Calculated properties

compound	method	remark	minimum bond length from adsorbed-species boron to surface rhodium [angstrom]	minimum bond length from adsorbed-species hydrogen to surface rhodium [angstrom]	minimum bond length from adsorbed-species carbon to surface rhodium [angstrom]	minimum bond length from adsorbed-species oxygen to surface rhodium [angstrom]	longest B–H bond in the adsorbed species [angstrom]	B–O bond length in the adsorbate [angstrom]
BH2OC(CH3)(CHC(CH3)(O)) adsorbate on Rh(100)	rev-vdW-DF2	a lower, chelated state may have been missed; some starts fell apart, so it may be short-lived	2.23	1.65	2.12	2.15	1.46	1.41